crystal  method  result
AlGaAs (Al content 93.75%)/In0.3125Al0.5625Ga0.125P interface, coherently strained to (110)-oriented GaAs  HSE06+SOC  CBO (In0.3125Al0.5625Ga0.125P relative to Al0.9375Ga0.0625As) -0.0320 eV; VBO (Al0.9375Ga0.0625As relative to In0.3125Al0.5625Ga0.125P) 0.237 eV; theoretical band gap of Al0.9375Ga0.0625As 1.96 eV; theoretical band gap of In0.3125Al0.5625Ga0.125P 2.17 eV
GaAs/In0.25Al0.0625Ga0.6875As0.9375P0.0625 interface, coherently strained to (001)-oriented GaAs  HSE06+SOC  CBO (In0.25Al0.0625Ga0.6875As0.9375P0.0625 relative to GaAs) -0.145 eV; VBO (GaAs relative to In0.25Al0.0625Ga0.6875As0.9375P0.0625) -0.0366 eV; theoretical band gap of GaAs 1.30 eV; theoretical band gap of In0.25Al0.0625Ga0.6875As0.9375P0.0625 1.12 eV
GeSn (Sn content 3.125%)/GeSn (Sn content 6.25%) interface, coherently strained to (001)-oriented Ge  HSE06+SOC  CBO (Ge0.9375Sn0.0625 relative to Ge0.96875Sn0.03125) -0.00743 eV; VBO (Ge0.96875Sn0.03125 relative to Ge0.9375Sn0.0625) -0.0610 eV; theoretical band gap of Ge0.96875Sn0.03125 0.614 eV; theoretical band gap of Ge0.9375Sn0.0625 0.546 eV
CdSSe (Se content 18.75%)/ZnMgSe (Zn content 87.5%) interface, coherently strained to (001)-oriented InP  HSE06+SOC  CBO (Zn0.875Mg0.125Se relative to CdS0.8125Se0.1875) 0.680 eV; VBO (CdS0.8125Se0.1875 relative to Zn0.875Mg0.125Se) -0.418 eV; theoretical band gap of CdS0.8125Se0.1875 1.90 eV; theoretical band gap of Zn0.875Mg0.125Se 2.17 eV